Zn<sub>2</sub>SnO<sub>4</sub> (P<sub>4122</sub>) with 25% Ta substitution for Sn (3.1×10²¹ cm⁻³), periodic array of neutral dopants, at the undoped r2SCAN lattice, no spin-orbit coupling by TASK on r2SCAN geometries (remark: not checked against measurements; dopant states pin the Fermi level, so the carrier count is an estimate) -> ε̄ − E<sub>V</sub> of the second-lowest Ta d level in the conduction band 5.12 eV, bottom of the second Ta d level from the bottom in the conduction band, referenced to the valence band maximum 4.65 eV, highest energy of the second Ta d-like level from the bottom in the conduction band above the top of the valence band 5.66 eV, occupation of the second-lowest Ta d level in the conduction band 0.0 %, second-lowest Ta d conduction-band level weight on Ta 66 %